At the r²SCAN+rVV10 with HSE06 band edges level, Ibam Ba2ZnSb2(110) on P-6m2 InSe(0001) shows a valence band offset (film relative to the substrate) of 1.37 eV and a conduction band offset (film relative to the substrate) of 0.886 eV.
At the r²SCAN+rVV10 with HSE06 band edges level, tetragonal CuGaS2(101) covered by rhombohedral CaPtF6(01-12) shows a valence band offset (film relative to the substrate) of -3.14 eV and a conduction band offset (film relative to the substrate) of -0.678 eV.
According to r²SCAN+rVV10 with HSE06 band edges, orthorhombic CaNb2O4(100) covered by hexagonal YCuO2(11-22), coincidence cell 2 has a valence band offset (film relative to the substrate) of -2.09 eV and a conduction band offset (film relative to the substrate) of -0.257 eV.
At the r²SCAN+rVV10 with HSE06 band edges level, cubic RbBr(100) covered by tetragonal AgYTe2(001) shows a valence band offset (film relative to the substrate) of 2.56 eV and a conduction band offset (film relative to the substrate) of -1.37 eV.